Crystal & Case & Functional & Remark & Work function after adsorption [eV] \\
\hline
clean W(110) & intact adsorbed NH2, at a coverage of 0.88/nm² & r2SCAN on r2SCAN+rVV10 geometries & at best metastable, as a reacted form is lower & 4.53 \\